Within r2SCAN with half a core hole, an O atom (neighbours Ga at 1.87 Å (which has 4 O), Ga at 1.90 Å (5 O), Zn at 2.00 Å (4 O)) in amorphous In-Ga-Zn oxide (In:Ga:Zn = 1:4:1) (defect-free, quenched sample 4, 1 eV broadening, energy scale calibrated to ZnO's measured peak) (remark: such values missed their lab check; a learned potential made the glass) is found to have an oxygen K-edge photoabsorption onset (defined by σ reaching 0.25 Mb) of 532.75 eV, a center of gravity of the O K-edge absorption from 528 to 548 eV of 539.05 eV, a location of the 1st of 3 maxima in the O K-edge absorption cross-section of 535.4 eV, an energy of the 2nd of 3 peaks in the O K-edge XANES of 538.6 eV and a photon energy at the 3rd of 3 O K-edge absorption maxima of 545.0 eV.
Within LDA on r2SCAN+rVV10 geometries, a free-standing (110)-cut membrane of rutile-structured TiO₂ (P42/mnm) comprising 6 cationic layers (2×1 surface cell, unpassivated surfaces, 2 Nd_Ti and 1 V_O per 38 Å² supercell, dopants in the first (outermost) cation layer) (remark: the same calculation in r2SCAN+rVV10 missed its lab check) is found to have a Nd segregation energy relative to the central layer of the film, negative for favorable segregation of -0.394 eV per Nd.
the gas-phase dissociation Cu(nacnac)(PF3) → Cu(nacnac) + PF3 (nacnac: N,N'-dimethyl-2,4-pentanediiminato) was studied in PBE0-D3(BJ)//ωB97X-D3(BJ) (remark: not checked against measurements), where its BDE(0 K) equals 1.32 eV.
Within rev-vdW-DF2 with HSE06 band edges, Be on Al's site in Al4Sb3As (P-43m) (an ordered alloy, with the pure elements as reservoirs) (remark: not checked against measurements) is found to have a ΔH_f (E_F = E_VBM + E_g/2) of 0.62 eV and a thermodynamically stable charge state at E_F = E_VBM + E_g/2 of -1 e.
Within HSE06-D3(BJ)//r2SCAN+rVV10, the reaction La(SMe2)* + 3 Cl* → La vacancy + LaCl3(SMe2)(g) at a top La atom (originally bonded to 8 Cl) on LaCl₃(101̄0) facet (1.96 nm² surface cell) (remark: not checked against measurements) is found to have an energy cost of releasing the etch product from the surface into the gas phase of 5.07 eV.
Within r2SCAN+rVV10, the band of the O-H stretch of weakly hydrogen-bonded OH bonded to Si (the higher in wavenumber of 2 such; one mode per cell) at the reacting site before the step Hf-O-H* + TiCl4 → Hf-O-TiCl3* + HCl (earlier: HfCl4 binds at O-H and loses Cl as HCl, then H2O replaces the grafted group's Cl with OH, releasing HCl (three times)) on α-cristobalite SiO2(101) with 4.9 single silanols per nm² (1.6 nm² cell) (remark: such values missed their lab check in r2SCAN+rVV10) is found to have an ω_harm of 3777 cm^-1 and a harmonic wavenumber ν̃ of the deuterated analogue (D instead of H) of 2751 cm^-1.
Within DD-PBE0 on HSE06 geometries, Mo on In's site next to interstitial O in bixbyite In2O3 (Ia-3) (charge 0, spin 1/2, on the In site with 6 O at a mean 2.19 Å, about C1 symmetry, nucleus: In with 6 O at 2.13 to 2.31 Å, 3.31 Å from the atom with the most spin) (remark: the isotropic part lacks core polarization) is found to have a ¹¹⁵In isotropic hyperfine constant of 203 MHz and an axial hyperfine parameter b for indium-115 (with A∥ = a + 2b) of 4.82 MHz.
As on Ga's site next to C on As's site in zinc-blende GaAs (F-43m) (in its lowest form at each charge) was studied in HSE, where its formation energy change ΔE_form at the VBM for defect charge +1 and a -1.5% hydrostatic change in cell volume equals -174 meV, its formation energy change ΔE_form at the VBM for defect charge +1 and a +1.5% hydrostatic change in cell volume equals 166 meV, its E_f(ε) − E_f(0) for charge state q = +1 with E_F at the VBM, biaxial strain ε = -2% in the (001) plane, most favorable orientation equals -192 meV, its E_f(ε) − E_f(0) for charge state q = +1 with E_F at the VBM, biaxial strain ε = +2% in the (001) plane, most favorable orientation equals 387 meV, its strain-induced shift in formation energy for the lowest-energy defect orientation, uniaxial stress along [110], -1% strain, q = +1, E_F = E_VBM equals -9 meV and its strain-induced shift in formation energy for the lowest-energy defect orientation, uniaxial stress along [110], +1% strain, q = +1, E_F = E_VBM equals 94 meV.
The reaction O-GaEt2* + H2O → O-GaEt(OH)* + C2H6 (co-reactant's ligand exchange; following O-H* + GaEt3 → O-GaEt2* + C2H6; the grafted Ga is bonded to one O and one OH of the surface) on monoclinic HfO₂(1̄11) ALD starting surface with 2.3 terminal hydroxyls and 2.3 bridging hydroxyls (OH) per nm² (1.31 nm² surface cell) was studied in ωB97M-V//r2SCAN+rVV10 (remark: not checked against measurements), where its E_ads before reaction (negative = bound) equals -1.41 eV, its reaction energy ΔE, separated reactants → separated products equals -1.57 eV, its reaction energy to the adsorbed product state, referenced to the separated reactants, before desorption equals -1.97 eV and its energy cost of desorbing the gaseous product from the surface equals 0.40 eV.
Within RPBE//r2SCAN+rVV10, the reaction HF(g) → HF(surface, split or whole) on rearranged NH₂- and NH-terminated amorphous Si₃N₄ surface at an adsorbed HF coverage of 1.7 nm⁻² (1.16 nm² surface cell) (remark: not checked against measurements; a rebuilt layer, which a real surface needn't reach; its edge-sharing tetrahedra may be unusually reactive; one patch of a glass that a learned potential made; the starting surface has a lower form) is found to have an incremental reaction energy, averaged from 0.9 per nm² up to this coverage of -1.80 eV.
An isolated 2.99 nm thick (0001) slab of hexagonal Ru (#194) (14 layers of atoms, upper face decorated with ordered fluorine adatoms (7.9 nm⁻²), J ∥ [11̄00], T = 300 K) was studied in r²SCAN (remark: not checked against measurements), where its conductance per unit width in the ballistic limit (Fermi energy shifted by -0.2 eV) equals 50.7 G₀/nm, its conductance per unit width in the ballistic limit (Fermi energy shifted by -0.1 eV) equals 51.7 G₀/nm, its conductance per unit width in the ballistic limit (Fermi energy shifted by +0.1 eV) equals 53.2 G₀/nm and its conductance per unit width in the ballistic limit (Fermi energy shifted by +0.2 eV) equals 53.3 G₀/nm.
Within r²SCAN, cubic PtAl₂ (#225) (fluorite phase, (111)[11̄0] shear deformation with the remaining strain components free to relax) is found to have a d(Al–Al) (most elongated Al–Al bond, shear strain γ = 0%) of 2.949 Å, a d(Al–Al) (most elongated Al–Al bond, shear strain γ = 1.4%) of 2.977 Å, a d(Al–Al) (most elongated Al–Al bond, shear strain γ = 3.5%) of 3.023 Å, a d(Al–Al) (most elongated Al–Al bond, shear strain γ = 7%) of 3.120 Å and a d(Al–Al) (most elongated Al–Al bond, shear strain γ = 8.8%) of 3.183 Å.
Within optB88-vdW//rev-vdW-DF2, the reaction cyclo[CH2CH2CH2CH2CHCH]* → cyclo[CH2CH2CH2CHCHCH]* + H* on Mo/Si-terminated tetragonal MoSi2(110) (remark: the same calculation in rev-vdW-DF2 missed its lab check) is found to have an activation energy from the adsorbed reactant of 0.84 eV and a TS energy vs. gas-phase reactant of -0.45 eV.
Within PBEsol (partly with r2SCAN force constants) + T-matrix, Crᵢ in zinc-blende BAs (charge-neutral) (remark: not checked against measurements; from a small supercell, whose images affect the defect strongly) is found to have a ν_res, lowest resonant scattering frequency of phonons, sharp or broad, from phase shifts of 3.8 THz.
Within harmonic transition-state theory on RPBE//rev-vdW-DF2, the reaction IrF6* → IrF5* + F* on Ir(211) precovered with 3.7 Si per nm² (1.09 nm² cell) (remark: it may split as it lands; may be too fast, as any rise to the separated fragments isn't counted; further bonds break past the saddle) is found to have a log10 of the forward rate constant in s⁻¹ at 200 °C of 13.0, a log10 of the forward rate constant in s⁻¹ at 300 °C of 13.0 and a log10 of the forward rate constant in s⁻¹ at 400 °C of 13.0.
Within LAK on r2SCAN geometries, Nb-doped ZnO (P63mc, 1.39% of Zn sites substituted, 5.9×10²⁰ cm⁻³) (periodic array of neutral dopants, undoped r2SCAN lattice, site symmetry m, no SOC) (remark: not checked against measurements; another form is close in energy, and other methods may prefer it) is found to have a lowest min.-spin Nb d-level centroid in the CB, E − E_VBM of 3.44 eV, an onset of the lowest minority-spin Nb d-derived states in the conduction band above the VBM of 3.32 eV, a top of the lowest Nb d level in the minority-spin channel of the conduction band above the valence band maximum of 3.52 eV, an occupancy of the lowest Nb d level in the conduction band, minority spin of 0.0 % and a niobium share of the lowest minority-spin Nb d band in the conduction band of 69 %.
Within PBEsol on HSE06 geometries, the Si_La-Ge_La complex in hexagonal La₂O₃ (charge -1, spin 1/2, about C1 symmetry, nucleus: La with 7 O at 2.36 to 2.80 Å, 3.41 Å from the atom with the most spin) (remark: this charge is never the stable one; the isotropic part lacks core polarization) is found to have a ¹³⁹La isotropic hyperfine coupling constant of -5.21 MHz and an anisotropic ¹³⁹La hyperfine coupling constant b (A∥ = a + 2b) of 3.32 MHz.
The F_O-Al_Ge complex in alpha-quartz GeO₂ (#152) (charge -1, spin 1/2, about C1 symmetry, nucleus: O with 2 Ge at 1.72 to 1.79 Å, 1.79 Å from the atom with the most spin) was studied in HSE (remark: this charge is never the stable one), where its isotropic ¹⁷O hyperfine constant A_iso equals -96.1 MHz, its anisotropic ¹⁷O hyperfine coupling constant b (A∥ = a + 2b) equals -10.1 MHz, its C_Q(¹⁷O) equals -7.92 MHz, its asymmetry of the EFG tensor equals 0.42, its net unpaired spin inside the atomic Voronoi polyhedron equals 0.067 electrons and its s-orbital spin population in the atom's PAW sphere equals 0.011 electrons.
Within RPBE, a single Ni adatom at an A step (with a square microfacet) of Mg(0001) (remark: the same calculation in r2SCAN+rVV10 missed its lab check on barriers; the adatom is metastable, as it's lower once it enters or rearranges the surface; it may sink or react before it hops) is found to have an energy barrier for adatom hops across the upper terrace of 0.097 eV, an edge-diffusion activation barrier at the lower step edge (hop mechanism) of 0.654 eV, a step-down diffusion barrier via the hopping mechanism, relative to the upper-edge site of 0.709 eV, an Ehrlich-Schwoebel (ES) barrier, hopping mechanism, as descent saddle minus terrace saddle of 0.514 eV, a step-edge exchange barrier for downward transport, referenced to the adatom at the upper edge of 0.007 eV and a Schwoebel barrier for exchange at the step edge (descent saddle less terrace saddle) of -0.187 eV.
An O atom (bonded to 2 In and 1 Zn; 3.71 Å from the defect) at an O vacancy (charge +2; the missing O was bonded to 2 In and 1 Zn; nearest metals Zn at 2.3 Å, In at 2.3 Å, In at 2.8 Å, In at 3.1 Å and In at 3.2 Å) in amorphous In-Ga-Zn-O (In:Ga:Zn = 2:1:3) was studied in r²SCAN (remark: not checked against measurements; a learned potential made the glass; without the cell's charged background, about 0.2 eV higher per unit of positive charge; with the core hole its sign may differ), where its initial-state chemical shift of the O 1s binding energy from its mean in the defect-free film equals -0.59 eV and its initial-state O 1s core-level binding energy shift relative to the same atom in the defect-free structure equals -0.08 eV.
A Si dangling bond (backed by three Si, a centre of the Pb family) near the interface of structural model 2 of the Si(001)/SiO₂ interface (1.2 Å into the Si from interface 2, total charge 0, reaction: Si-H + NH3 → Si-NH2 + H2) was studied in r²SCAN (remark: one path at one site in one model; the bonds that change differ from those named; not checked against measurements), where its initial state (IS) energy with the noninteracting neutral passivated defect and NH₃ gas molecule as the reference equals -0.01 eV and its energy of the activated complex (ref. charge-neutral passivated site alone and free NH₃) equals 1.98 eV.
Within BEEF-vdW on rev-vdW-DF2 geometries, an ordered monolayer of the thiol C11H25NS (R-SH → RS* + H*, R = 11-aminoundecyl, H* on a surface anion) on bare (101̄0) surface of AlN (2-molecule cell, 2.59 molecules/nm²) (remark: not checked against measurements) is found to have a reaction energy per molecule relative to the uncoated surface and gas-phase molecules (negative = favorable) of -3.53 eV.
Within binary-encounter-Bethe (BEB) theory on G0W0 levels//ωB97X-D3(BJ), gaseous SiH2Ph (name: dihydrido(phenyl)silicon) (remark: not checked against measurements) is found to have an energy of the electron-impact ionisation cross-section maximum of 67 eV.
The reaction SnH4(g) → SnH3* + H* (dissociative adsorption; SnH3 goes to the Sn atom and H to the Ge atom) at the two atoms of one dimer (bare Ge and bare Sn) on Ge(001)-(2×1):H surface, apart from the reacting sites (2.56 nm² surface cell) was studied in rev-vdW-DF2//r2SCAN+rVV10 (remark: not checked against measurements), where its E_ads before reaction (negative = bound) equals -0.44 eV and its energy of the product at the best site found, relative to the separated reactants equals -1.45 eV.